Crystal	Case	Functional	Remark	Result
dried a-SiO$_2$ with strained, exposed Si sites and 1.4 free OH/nm²	reaction RuO4 → RuO3* + O* (opening one of the surface's Si-O bonds), lateral cell area: 1.45 nm²	r²SCAN+rVV10	this method missed its lab check on barriers; a higher saddle may lie on the way; an unconfirmed saddle; one patch of a glass that a learned potential made; the slab has a lower form	activation barrier from the adsorbed state 0.63 eV; E$_{TS}$ relative to the separated reactants -0.25 eV
clean Si(001)-2×1 with rebonded SB steps	reaction Si3H8(g) → SiH(SiH3)2* + H* (dissociative adsorption) at two neighbouring rebonded atoms at a step's foot (bare Si and bare Si), 4.73 nm² cell	r²SCAN+rVV10	this method missed its lab check on barriers; other bonds change too; the steps were kept buckled, though a level form with spins is lower in some methods	activation energy from the adsorbed state 0.15 eV; E$_{TS}$ relative to separated reactants -0.71 eV; effective energy barrier (largest climb from any state to any later state on the path) 0.15 eV